Calculated properties

HISS gives tetragonal RePt3 [No. 139] a volume of 14.6 Å³ per atom.
SG4 predicts that scheelite-type yttrium vanadate has a calculated smallest direct gap of 2.734 eV. In experiments on YVO4 (I41/amd), the band gap is 3.7 eV (host lattice of activated phosphor).
r2SCAN+D3(BJ) gives rhombohedral Y2LuAlS6 [No. 146] a static dielectric constant of 15.7.
r2SCAN+SOC gives trigonal La3TeS2 [No. 164] a density of states within about 0.2 eV of the Fermi level of 0.578 states/eV per atom.
DFT (r2SCAN) gives orthorhombic Ti2NbPd [No. 65] a lattice constant a of 4.510 Å, a lattice constant b of 4.511 Å, a lattice constant c of 6.446 Å, a density of 7.472 g/cm³, a mean distance to the nearest neighbour of 2.769 Å and a mean distance from Pd to its 8 nearest neighbours of 2.767 Å.
PBEsol+SOC predicts that rhombohedral yttrium nickelate [No. 167] (same cell size and shape as LaNiO3) has a density of states within about 0.2 eV of the Fermi level of 0.342 states/eV per atom, a largest spin moment on one atom of 0.485 μB and a largest orbital moment on one atom, in size of 0.045 μB. In experiments on unstrained YNiO3 (phase not stated), the ordered moment is 1.4 μB (for Ni, Ni2+ site, expanded octahedra, neutron diffraction).
OFR2 gives monoclinic TiSnSe4 [No. 12] ((100)-plane biaxial strain: +2.4%, cell clamped out of plane) a density of states within about 0.2 eV of the Fermi level of 0.364 states/eV per atom.
TPSS predicts that tetragonal TiTaMoRu [No. 99] has a density of states within about 0.2 eV of the Fermi level of 0.728 states/eV per atom and a mean Fermi velocity of 4.028 10⁵ m/s.
DFT (PBEsol) gives monoclinic Zn2Si2P3As [No. 5] a volume of 19.3 Å³ per atom.
r2SCAN+SOC predicts that monoclinic CaMo2O5 [No. 11] has a density of states within about 0.4 eV of the Fermi level of 0.405 states/eV per atom.
BEEF-vdW gives rhombohedral PbRuF6 [No. 148] (same cell size and shape as PbMnF6) a density of states within about 0.2 eV of the Fermi level of 0.684 states/eV per atom, a spin polarisation near the Fermi level of -100 % and a largest spin moment on one atom of 1.530 μB.
DFT (r2SCAN) predicts that MgGeN2 [R3m] (+1% biaxial strain in the (10-10) plane) has an energy relative to the unstrained cell of 2.031 meV/atom and a mean in-plane stress, positive in tension of 2.863 GPa.
SevenNet-0 (machine-learned potential) gives CaPdO3 [P63mc] (remark: without LO-TO splitting) a highest zone-center phonon of 656 cm⁻¹.
DFT (PBEsol) predicts that orthorhombic TaRuIrCo [No. 47] has a density of states within about 0.2 eV of the Fermi level of 0.855 states/eV per atom and a mean Fermi velocity of 3.963 10⁵ m/s.
DFT (PBEsol) gives orthorhombic Al5N2As3 [No. 44] a formation energy of -0.61 eV per atom.
r2SCAN+SOC gives tetragonal Rb3TlCl4 [No. 139] ((100) in-plane biaxial strain of +1.5%) a volume of 36.2 Å³ per atom.